Calculated properties

Q: What does WC give for the (0001) 1T-Li₂NiO₂ surface (14.8 Å thin film)?
A: The magnetic moment per atom is 0.40 μB per atom.

Task: estimate the DFT-LDA result for a film with its surfaces parallel to the (001) planes of MoRu₆ (~12 Å slab cut parallel to {210} of the cubic parent structure, with Fe occupying the outermost Ru sites).
Answer: magnetic moment per atom 0.30 μB per atom

Task: estimate the BLYP result for the (010) RhNiCu₂ surface [#12] (6.4 Å thin film).
Answer: magnetic moment per atom 0.24 μB per atom

Q: What does DFT (PBEsol) give for a film with its surfaces parallel to the (100) planes of La₂Rh₂Bi (around 8 Å in thickness, indices relative to the ordered structure's axes, outermost La exchanged for Ce)?
A: The magnetic moment per atom is 0.11 μB per atom.

Q: What does DFT (r2SCAN) give for a film with its surfaces parallel to the (100) planes of Cr₅Mn (parent-cubic {100} orientation, with a thickness of about 13 Å) (remark: doubtful)?
A: The magnetic moment per atom is 0.59 μB per atom.

Q: What does hybrid DFT (HSE06) give for Y₂Ni₂Se [#166]?
A: The magnetic moment per atom is 0.12 μB per atom.

Task: estimate the DFT (PBEsol) result for the (0001) Fe₂Ga₃ surface [#164] (14.6 Å thin film).
Answer: magnetic moment per atom 0.73 μB per atom

Task: estimate the DFT (r2SCAN) result for the (110) surface of NbVMn2 [P4/mmm] (8.3 Å film) (remark: doubtful).
Answer: magnetic moment per atom 0.45 μB per atom

Q: What does MGGAC give for FeIr2 [P-3m1]?
A: The magnetic moment per atom is 1.04 μB per atom.

Q: What does DFT-LDA give for ZrVS₂Se₂ [#10]?
A: The magnetic moment per atom is 0.16 μB per atom.

Q: What does DFT (r2SCAN) give for BaVF₆ [#166]?
A: The magnetic moment per atom is 0.12 μB per atom.

Task: estimate the DFT (r2SCAN) result for the (112̄0) RaRhF₆ surface [#166] (7.6 Å thin film).
Answer: magnetic moment per atom 0.12 μB per atom

Q: What does HISS give for the (101) Pt₄NiAg surface [#123] (10.7 Å thin film)?
A: The magnetic moment per atom is 0.33 μB per atom.

Task: estimate the hybrid DFT (HSE06) result for BaOsF₆ [#166].
Answer: magnetic moment per atom 0.25 μB per atom

Task: estimate the hybrid DFT (HSE06) result for Ni₂PtF₈ [#12] (remark: not the ground state).
Answer: magnetic moment per atom 0.36 μB per atom

Q: What does DFT (r2SCAN) give for Co₂Pt₂NiAl [#99] (remark: doubtful)?
A: The magnetic moment per atom is 0.65 μB per atom.

Task: estimate the PBEsol+SOC result for the (101̄0) Y₃MnAl₃Si₂ surface [#189] (5.9 Å thin film) (remark: not the ground state).
Answer: magnetic moment per atom 0.32 μB per atom

Q: What does DFT (r2SCAN) give for the (100) RhPd₃ surface [#139] (3.9 Å thin film)?
A: The magnetic moment per atom is 0.69 μB per atom.

Q: What does rVV10 give for a two-dimensional crystal of MnAsSe₄ [#12] (1-layer slab)?
A: The magnetic moment per atom is 0.38 μB per atom.

Task: estimate the DFT (PBEsol) result for the (001) Sc₅TiIn₆ surface [#71] (6.6 Å thin film).
Answer: magnetic moment per atom 0.16 μB per atom

Task: estimate the DFT (r2SCAN) result for the (110) CoNiCuAl₃ surface [#99] (8.1 Å thin film).
Answer: magnetic moment per atom 0.09 μB per atom

Q: What does PBEsol+SOC give for the (110) Y₃Co₂Zn surface [#123] (4.7 Å thin film)?
A: The magnetic moment per atom is 0.13 μB per atom.

Q: What does mBEEF give for the (001) surface of CoNi [C2/m] (15.1 Å film)?
A: The magnetic moment per atom is 1.29 μB per atom.

Task: estimate the DFT (r2SCAN) result for the (110) Ti₅NbCo₄ surface [#123] (8.3 Å thin film) (remark: doubtful).
Answer: magnetic moment per atom 0.11 μB per atom

Q: What does DFT (PBEsol) give for the (010) FeIr₄Rh₃ surface [#12] (6.7 Å thin film) (remark: doubtful)?
A: The magnetic moment per atom is 0.31 μB per atom.

Task: estimate the WC result for PtPdNi₂ [#166].
Answer: magnetic moment per atom 0.51 μB per atom

Q: What does DFT (PBEsol) give for MnVCrWO₈ [#35]?
A: The magnetic moment per atom is 0.66 μB per atom.

Q: What does r²SCAN+rVV10 give for LaNiO₆I [#149]?
A: The magnetic moment per atom is 0.22 μB per atom.

Q: What does vdW-DF2 give for V₄O₂H₇F [#1]?
A: The magnetic moment per atom is 0.57 μB per atom.

Task: estimate the BLYP result for TiPtCo2 [P21/m].
Answer: magnetic moment per atom 0.51 μB per atom

Q: What does DFT (PBEsol) give for the (100) MnAg₃Se₄ surface [#121] (5.8 Å thin film)?
A: The magnetic moment per atom is 0.25 μB per atom.

Q: What does hybrid DFT (HSE06) give for the (100) ZrMnPt₂ surface [#139] (8.0 Å thin film)?
A: The magnetic moment per atom is 1.10 μB per atom.